Computed values

α-gallium(III) nitride, Be_Ga–Liᵢ pair, lowest-energy configuration for each charge state | DD-r2SCAN (remark: not checked against measurements) | relaxation volume (charge 0): -2.9 Å³ | slope of the formation energy with tensile biaxial strain in the (001) plane (charge 0): 59 meV/% | slope of the formation energy with tensile strain under uniaxial stress along [100] (charge 0, minimum over orientations): 19 meV/% | slope of the formation energy with tensile strain under uniaxial stress along [100] (charge 0, maximum over orientations): 21 meV/%
rutile germania, Cl_O–V_O pair, lowest-energy state along the hop path | GGA-PBEsol (remark: not checked against measurements) | relaxation volume (charge +1, Fermi level at the valence band top): 6.3 Å³ | relaxation volume (charge +1, Fermi level at the conduction band bottom): 14.5 Å³
2H-aluminum nitride, Be_Al–Ge_Al pair, lowest-energy configuration for each charge state | DD-r2SCAN (remark: the pair may not be bound; not checked against measurements) | relaxation volume (charge -2, Fermi level at the valence band top): 5.5 Å³ | relaxation volume (charge -2, Fermi level at the conduction band bottom): -8.5 Å³ | slope of the formation energy with tensile biaxial strain in the (001) plane (charge -2, Fermi level at the valence band top): -176 meV/% | slope of the formation energy with tensile strain under uniaxial stress along [100] (charge -2, Fermi level at the valence band top): -63 meV/%
4H-silicon carbide, vanadium dopant on a Si site adjacent to the C vacancy, lowest-energy configuration for each charge state | r²SCAN (remark: not checked against measurements) | relaxation volume (charge +1, Fermi level at the valence band top): -0.1 Å³ | relaxation volume (charge +1, Fermi level at the conduction band bottom): 0.3 Å³ | slope of the formation energy with tensile biaxial strain in the (001) plane (charge +1, Fermi level at the valence band top): -71 meV/% | slope of the formation energy with tensile strain under uniaxial stress along [100] (charge +1, Fermi level at the valence band top): -28 meV/%
α-quartz silicon dioxide, B_Si–S_O pair, lowest-energy configuration for each charge state | HSE (remark: not checked against measurements) | relaxation volume (charge -1, Fermi level at the valence band top): 5.1 Å³ | relaxation volume (charge -1, Fermi level at the conduction band bottom): -11.8 Å³ | slope of the formation energy with tensile biaxial strain in the (001) plane (charge -1, Fermi level at the valence band top): -29 meV/% | slope of the formation energy with tensile strain under uniaxial stress along [100] (charge -1, Fermi level at the valence band top, minimum over orientations): -34 meV/% | slope of the formation energy with tensile strain under uniaxial stress along [100] (charge -1, Fermi level at the valence band top, maximum over orientations): 10 meV/%
zinc-blende gallium(III) arsenide (space group F4̄3m, No. 216), S_As–V_Ga pair, lowest-energy configuration for each charge state | DD-r2SCAN (remark: the spin is unsure) | relaxation volume (charge 0): -14.0 Å³ | slope of the formation energy with tensile biaxial strain in the (001) plane (charge 0): 75 meV/% | slope of the formation energy with tensile strain under uniaxial stress along [110] (charge 0, minimum over orientations): 5 meV/% | slope of the formation energy with tensile strain under uniaxial stress along [110] (charge 0, maximum over orientations): 69 meV/%
rhombohedral LAO, Ca_La–Hᵢ pair, lowest-energy configuration for each charge state | DD-r2SCAN (remark: rough, as the host's stress is far from linear; not checked against measurements) | relaxation volume (charge +1, Fermi level at the valence band top): 1.9 Å³ | relaxation volume (charge +1, Fermi level at the conduction band bottom): 0.6 Å³
monoclinic HfO2 (space group P21/c), S on O's site next to a vacancy of O, in its lowest form at each charge | DD-r2SCAN (remark: not checked against measurements) | relaxation volume (charge +2, Fermi level at the valence band top): 8.3 Å³ | relaxation volume (charge +2, Fermi level at the conduction band bottom): 10.8 Å³ | slope of the formation energy with tensile biaxial strain in the (001) plane (charge +2, Fermi level at the valence band top): -163 meV/% | slope of the formation energy with tensile strain under uniaxial stress along [100] (charge +2, Fermi level at the valence band top): -58 meV/%
α-aluminum oxide, In_Al, lowest-energy configuration for each charge state | DD-r2SCAN (remark: not checked against measurements) | relaxation volume (charge 0): 9.9 Å³ | slope of the formation energy with tensile biaxial strain in the (001) plane (charge 0): -304 meV/% | slope of the formation energy with tensile strain under uniaxial stress along [100] (charge 0): -107 meV/%
zinc-blende gallium(III) phosphide (space group F4̄3m, No. 216), Si_P, lowest-energy configuration for each charge state | HSE (remark: not checked against measurements) | relaxation volume (charge 0): 4.6 Å³ | slope of the formation energy with tensile biaxial strain in the (001) plane (charge 0): -29 meV/% | slope of the formation energy with tensile strain under uniaxial stress along [110] (charge 0, minimum over orientations): -34 meV/% | slope of the formation energy with tensile strain under uniaxial stress along [110] (charge 0, maximum over orientations): 6 meV/%
diamond cubic silicon (space group Fd3̄m, No. 227), Au_Si–Liᵢ pair, lowest-energy configuration for each charge state | DD-r2SCAN | relaxation volume (charge -1, Fermi level at the valence band top): 8.6 Å³ | relaxation volume (charge -1, Fermi level at the conduction band bottom): 11.3 Å³ | slope of the formation energy with tensile biaxial strain in the (001) plane (charge -1, Fermi level at the valence band top, minimum over orientations): -75 meV/% | slope of the formation energy with tensile biaxial strain in the (001) plane (charge -1, Fermi level at the valence band top, maximum over orientations): -63 meV/% | slope of the formation energy with tensile strain under uniaxial stress along [110] (charge -1, Fermi level at the valence band top, minimum over orientations): -63 meV/% | slope of the formation energy with tensile strain under uniaxial stress along [110] (charge -1, Fermi level at the valence band top, maximum over orientations): 4 meV/%
cubic diamond (carbon), Te_C–V_C pair, lowest-energy state along the hop path | GGA-PBEsol (remark: depends on the cell's size; the same calculation in r2SCAN missed its lab check) | relaxation volume (charge 0): 10.4 Å³